CuCrZrS4 (No. 10); r²SCAN; mean energy of the filled sulfur 3p states measured from the valence band edge: -3.76 eV
BiIrBr6 (No. 5); r2SCAN+rVV10; mean energy of the filled bromine 4p states measured from the valence band edge: -2.90 eV